bare Ru(0001), reaction [C2F3O2]* + HfCl4 → Cl* + [C2F3O2]HfCl3* at a full inhibitor layer of CF3COOH (bound by CF3COOH → C2O2F3* + ½ H2; 6.3 per nm²), less one molecule per cell,, 1.57 nm² cell by optB88-vdW//r2SCAN+rVV10 (remark: not checked against measurements) → ΔE_r for forming the adsorbed products from the non-interacting reactants -0.86 eV
amorphous SiO₂ with 4.1 OH/nm², reaction [C4H7O2]* + Ru(EtCp)2 → EtCp* + [C4H7O2]Ru(EtCp) (Ru(EtCp)2 = bis(ethylcyclopentadienyl)ruthenium) at a full inhibitor layer of butanoic acid (bound by nPrCOOH + OH* → C4H7O2* + H2O; 3.4 per nm²), simulation cell cross-section 1.45 nm² by ωB97M-V//r2SCAN+rVV10 (remark: not checked against measurements; one patch of a glass that a learned potential made; the by-product is still bonded; the slab has a lower form) → reaction energy from separated reactants to an intermediate with the byproduct still bound 2.27 eV